Calculated properties

formula; system; method; remark; result
clean GaAs(110); B atom (bonded to 3 Cl, and to As of the surface) of intact adsorbed BCl3, adsorbed at a surface density of 0.74 × 10¹⁴ per cm²; r2SCAN ΔSCF on r2SCAN+rVV10 geometries; not checked against measurements; "core-level B 1s binding-energy shift (relative to B bonded to 3 Cl in gaseous BCl3) -2.99 eV; initial-state part of the B 1s shift (relative to B bonded to 3 Cl in gaseous BCl3) -0.40 eV; final-state (screening) part of the B 1s shift (relative to B bonded to 3 Cl in gaseous BCl3) -2.59 eV"
clean 4H-SiC(11-20) surface; "B atom (in BCl2; bonded to 2 Cl, and to C of the surface) of reacted BCl3 (split into BCl2 (on C and Si) and Cl (on Si)), adsorbed at a surface density of 0.93 × 10¹⁴ per cm²"; HSE06 ΔSCF on r2SCAN+rVV10 geometries; "not checked against measurements; other products may be lower; less sure, as electrons probably drifted into a level that the hole pulls down"; core-level B 1s binding-energy shift (relative to B bonded to 3 Cl in gaseous BCl3) -2.75 eV